First-principles data

compound, system, method, remark, result
monoclinic Ga2O3, "complex of a beryllium-on-gallium substitution and a sulfur-on-oxygen substitution, charge 0, spin 1/2, on the Ga site with 4 O at a mean 1.84 Å and the O site with 3 Ga at a mean 1.91 Å, about Cs symmetry, nucleus: O with 3 Ga at 1.84 to 1.93 Å, 3.07 Å from the atom with the most spin, mean of 2 alike", r²SCAN on HSE06 geometries, this charge is never the stable one; in a test radical the isotropic part was over 25% off the all-electron value, isotropic ¹⁷O hyperfine coupling a -6.32 MHz; axial ¹⁷O hyperfine coupling b (A∥ = a + 2b) -3.34 MHz
ZnSe (F-43m) with a substitutional sodium concentration of 1.4×10²¹ cm⁻³ (6.25% of the zinc sublattice), "periodically repeated neutral dopants, lattice constants fixed at the undoped r2SCAN values, no SOC", r²SCAN, not checked against measurements, Fermi level below the valence band edge (undoped host with as many holes in jellium) 0.223 eV
gaseous SiMeBr3, name: tribromo(methyl)silane, binary-encounter-Bethe (BEB) theory on G0W0 levels//ωB97X-D3(BJ), not checked against measurements, total electron-impact ionization cross section at 100 eV 17.4 Å²; total electron-impact ionization cross section at 200 eV 13.0 Å²; total electron-impact ionization cross section at 500 eV 7.29 Å²; total electron-impact ionization cross section at 1000 eV 4.33 Å²
first transition state for oxidising the Si-Si bond of the cluster SiH2(OH)-SiH3 (modelling silicon) with H2SO5 in water, "3 further explicit waters, etchant at 1 mol/L, its parts already together, multistep oxidation; at this point: Si-O forms and H transfer", B3LYP-D4/C-PCM, -, Si-Si distance (bond to the leaving group) 2.350 Å; magnitude of the imaginary frequency 265 cm-1; Si-O distance (forming bond) 2.080 Å; angle between the forming bond and the bond to the leaving group 89 degrees